First-principles data

compound	system	functional	remark	result
GaN(10-10) clean surface	reaction AlCl3(g) → AlCl2* + Cl* (dissociative adsorption; AlCl2 goes to the Ga atom and Cl to the N atom) at two bonded surface atoms (bare Ga and bare N), 1.32 nm² slab cell	HSE06-D3(BJ)//r2SCAN+rVV10	r2SCAN+rVV10 missed its lab check on barriers	E_a from the adsorbed state 4.28 eV; ΔE_TS with reactants at infinite separation as reference 0.58 eV; E_a,rev 0.15 eV
amorphous Ga2O3	O atom (bonded to 3 Ga; 2.58 Å from the defect) at an O vacancy (charge 0; the missing O was bonded to 3 Ga; nearest metals Ga at 1.4 Å, Ga at 1.5 Å, Ga at 2.3 Å, Ga at 3.2 Å and Ga at 3.6 Å)	LAK on r2SCAN geometries	such values missed their lab check; a learned potential made the glass	¹⁷O C_Q 5.39 MHz
an O vacancy with added S near the interface of amorphous HfO2 on amorphous InGaZnO4	0.8 Å into the amorphous InGaZnO4 from interface 1	HISS	one site in one model; the glass itself may hold the carrier; the passivant doesn't stay bonded at the defect; includes a wider rearrangement of the stack; the same calculation in HSE06 missed its lab check	(+4/+2) charge transition level above the VBM of amorphous InGaZnO4 2.75 eV
gaseous MoO2Cl(OH)	name: chloro(hydroxo)dioxomolybdenum	ωB97X-D3(BJ)	-	shortest centre–ligand Mo–O bond distance 1.663 Å; largest Mo–O separation between centre and ligand 1.863 Å; distance between Mo and Cl 2.256 Å; narrowest Cl–Mo–O angle 109 deg; max. bond angle Cl-Mo-O 110 deg; smallest oxygen–molybdenum–oxygen angle 108 deg
gas-phase dissociative ionization e⁻ + HfCl2(NEtMe) → HfCl(NEtMe) + Cl⁺ + 2 e⁻	-	r2SCAN-D4//ωB97X-D3(BJ)	not checked against measurements; the spin-orbit correction may lower a closed shell slightly too much	reaction threshold energy from thermochemistry at 0 K 18.47 eV
gas-phase dissociation AsH(NMe2)⁻ → AsH⁻ + NMe2	-	ωB97M-V//ωB97X-D3(BJ)	not checked against measurements	dissociation energy (T = 0 K) 2.22 eV
TiN(001)/a-ZrO2/TiN(001) stack with 5.2 extra O atoms per nm²	O atom (bonded to 1 Ti at 1.77 Å and 1 Zr at 2.01 Å with an angle of 137°; 2.0 Å into the amorphous ZrO2 from the electrode's outer plane) in a stack	LAK ΔSCF on r2SCAN geometries	atoms' shifts narrowly missed their lab check; one small model of the interface; the oxide's binding energies are probably too high	E_B(O 1s) relative to E_F, calibrated to one measured peak 529.72 eV
β-ZrF4(-111)	top Zr atom (originally bonded to 6 F) carrying 1 py (py = pyridine), 1.80 nm² cell	r2SCAN+rVV10	a state may be metastable	Bader charge of the Zr atom 2.86 e; net Bader charge of all ligands 0.16 e; displacement of the Zr atom away from the surface 0.13 Å; length of the shortest bond between Zr and a surface atom 2.06 Å; number of unbroken bonds between the Zr atom and the surface 5